Simulation summary

crystal; space group; method; remark; result
CrPdFe3Ni; R3m; AM05; -; "electronic density of states near the Fermi level (within about 0.4 eV) 1.733 states/eV per atom; near-EF spin polarization 6.45 %; largest local spin magnetic moment μ_spin 2.384 μ_B"
Sc2CoIn; Cmmm; DFT-r2SCAN; doubtful: it relaxed to a cell whose proportions differ from the given one's by over 8%; "electronic density of states near the Fermi level (within about 0.4 eV) 0.430 states/eV per atom; near-EF spin polarization 8.52 %; largest local spin magnetic moment μ_spin 1.555 μ_B"
Ru2NiAl3; P4/mmm; DFT-PBEsol; -; electronic density of states near the Fermi level (within about 0.4 eV) 0.587 states/eV per atom
ZrSi2; P21/m; HISS+SOC; -; electronic density of states near the Fermi level (within about 0.4 eV) 0.223 states/eV per atom